Computed values

We ran PBE on Si on the Al site (Si_Al) in CsAlO₂ (caesium aluminate) (I4₁/amd, #141) (under -1% of biaxial strain in the (001) plane, 1 in 8) (remark: doubtful: it includes the strain energy of another functional's geometry) and found that its energy of substitution is 3.36 eV.

We ran PBEsol on a neutral Nb-site vacancy (V_Nb) in Nb₂CN (P3̄m1, #164) (36-atom cell) and found that its electronic DOS in a window of about ±0.4 eV centered on the Fermi energy is 0.368 states/eV per atom.

We ran PBEsol on the (112̄0) surface plane of GaBSb₂ (P3m1, #156) (7.9 Å film) and found that its electron affinity is 4.25 eV.

When Cu₉Ni (P6̄m2, #187) is calculated with LDA (remark: doubtful: it includes the strain energy of another functional's geometry), the ΔEf is 0.03 eV/atom.

We ran PBE on CoIrGeSi (P2₁, #4) and found that its average volume per atom is 13.1 Å3/atom.

We ran PBE on In on the Sn site (In_Sn) in ordered Sn₀.₅Si₀.₅O₂ (Cmmm, #65) (under +1% of biaxial strain in the (001) plane ({001} on the underlying tetragonal axes), 1 in 4) and found that its theoretical largest gap near EF is 2.243 eV and its theoretical electronic gap between occupied and empty levels is 0.000 eV.

We ran PBEsol on ordered ZnTe₀.₇₅Se₀.₂₅ (P4̄3m, #215) and found that its polycrystalline longitudinal sound velocity is 3.899 km/s, its shear sound speed (polycrystalline) is 2.086 km/s and its elastic-constant Debye temperature TD is 232.6 K.

When the (100) surface plane of Al₂GaInN₄ (I4̄, #82) (11.4 Å film) is calculated with PBE (remark: doubtful: it includes the strain energy of another functional's geometry), the surface formation energy is 2.44 J/m².